Computed values

* Sn$_6$GeSi$_9$ in Cm, #8, neutral vacant Si site (site 7 of 9), 48-atom cell, from the pure elements: DFT (r2SCAN) (remark: doubtful: a label or description may not fit the structure that was computed) defect formation energy 0.2 eV